Calculated properties

With SevenNet-l3i5 (machine-learned potential), we obtain for Ca2RhF8 [C2/m] a cell volume per atom of 14 A^3/atom.

Calculations on the (11-20) surface of FeCo5Pd2 [P3m1] (3.8 Å film) with HSE06 hybrid DFT yield a calculated VBM–CBM gap of 0.0 eV.

With r²SCAN+SOC, we obtain for Ti incorporated on the Hf sublattice (site 2 of 2) in hafnium tantalum vanadium carbide Hf2Ta3VC6 [P3m1] (substitution level 1/8) (remark: doubtful: it includes the strain energy of another functional's geometry) a substitutional energy of 0.1 eV.

With DFT (PBEsol), we obtain for the Mn-Fe compound MnFe3 [P4/mmm] a cell volume per atom of 11 A^3/atom.

With HSE06 hybrid DFT, we obtain for neutral Te on the Cd site (site 1 of 4) in Cd4Zn3SeTe6 [R3m] (pure-element reservoirs, 42-atom supercell) (remark: doubtful: it includes the strain energy of another functional's geometry) a defect formation energy of 2.7 eV.

Calculations on orthorhombic perovskite cadmium metastannate (001) (11.0 Å thin film) with r2SCAN meta-GGA yield a surface energy of 1.4 J m⁻².

Calculations on CrRu2Sn [Fm-3m] with DFT-LDA (remark: not the ground state) yield a N(E) within ~0.4 eV of EF of 0.686 states/eV per atom, a spin polarization near EF of 88.46 %, a maximum site-projected spin moment of 2.216 μB, a MCA energy (positive for easy-axis anisotropy) of 0.000 meV atom⁻¹, a volumetric magnetocrystalline anisotropy Kmc (positive for easy axis, negative for easy plane) of 0.000 MJ/m³ and an orbital magnetic moment of the most magnetic element of -0.006 μB.

Calculations on a neutral Sb interstitial in K2Pb2AsSb [P3m1] (calculated in a cell of 24 atoms) with r2SCAN meta-GGA yield a greatest distance moved by any host atom of 1.700 angstrom.

Calculations on the calcium vanadium boride CaV2B6 [Immm] with HSE06 hybrid DFT yield an E_f of -0.6 eV per atom.

Calculations on the (100) surface of Y2AuSi2 [P4/mbm] (10.2 Å film) with HSE06 hybrid DFT yield a N(E) within ~0.2 eV of EF of 0.319 states/eV per atom.

Calculations on a (010) film of SrYAuSe3 (about 8 Å thick (on the ordered crystal's own axes)) with rev-vdW-DF2 yield an electron affinity of 3.9 eV.

Calculations on the (10-10) face of yttrium iron silicide Y2Fe3Si [P63/mmc] (4.4 Å thin film) with HSE06 hybrid DFT yield a N(E) within ~0.2 eV of EF of 0.434 states/eV per atom and a spin polarization near EF of -19.92 %.

Calculations on a neutral Si monovacancy in CaFe2SiP [I4mm] (pure-element reservoirs, 25-atom supercell) with DFT (PBEsol) yield a defect formation energy of 3.7 eV.

Calculations on beta′-TaRu with r2SCAN meta-GGA yield a N(E) within ~0.4 eV of EF of 0.915 states/eV per atom.

With optPBE-vdW, we obtain for Au substituting for Ir (site 1 of 2) in Hf2Ir2CoNiAl2 [P-4m2] (1 in 8) a N(E) within ~0.4 eV of EF of 0.538 states/eV per atom, a spin polarization near EF of 6.21 % and a maximum site-projected spin moment of 0.987 μB.

With SevenNet-0 (machine-learned potential), we obtain for the (110) face of Cr3C2 (chrome carbide) [Cmcm] (8.0 Å thin film) a surface energy of 2.6 J m⁻².

Calculations on the (100) face of Pu-Ni-Sn compound Pu2Ni2Sn [P4/mbm] (10.6 Å thin film) with DFT-LDA (remark: not the ground state; doubtful: it includes the strain energy of another functional's geometry) yield a surface energy of 1.6 J m⁻².

With r2SCAN meta-GGA, we obtain for Mn incorporated on the Nb sublattice in A15 niobium-germanium (substitution level 1/24) a substitutional energy of 0.2 eV.

Calculations on Ga incorporated on the Zn sublattice in a sheet of SnZnSSe (substitution level 1/9) with r2SCAN meta-GGA yield a total magnetization of the cell of 1 μB and a maximum site-projected spin moment of 0.064 μB.

With HSE06 hybrid DFT, we obtain for Bi incorporated on the Sb sublattice in ordered ScAs0.5Sb0.5 [P63/mmc] (substitution level 1/8) (remark: doubtful) a N(E) within ~0.4 eV of EF of 0.139 states/eV per atom.

Calculations on BeZn4S5 [I-4m2] with DFT (PBEsol) yield a C13 of 66.29 GPa, a C33 of 117.3 GPa, a C44 of 52.11 GPa, a polycrystalline Poisson's ratio ν (Hill average) of 0.297, a vL (polycrystal) of 5.825 km s⁻¹ and a transverse wave speed cT in a polycrystalline solid of 3.131 km s⁻¹.

Calculations on the (001) face of FeAl (iron monoaluminide) [Imma] (16.3 Å thin film) with DFT (PBEsol) (remark: doubtful: the cells may differ in a second way, such as a distortion that only some of them made, so their differences needn't come from the stated change) yield a N(E) within ~0.2 eV of EF of 0.897 states/eV per atom.

With vdW-DF2, we obtain for Ga6Te3S2 [C2/m] a N(E) within ~0.4 eV of EF of 0.346 states/eV per atom.

Calculations on the iron nickel silicide FeNi14Si [P4/mmm] with r2SCAN meta-GGA yield a N(E) within ~0.4 eV of EF of 0.976 states/eV per atom, a spin polarization near EF of -64.60 % and a maximum site-projected spin moment of 3.145 μB.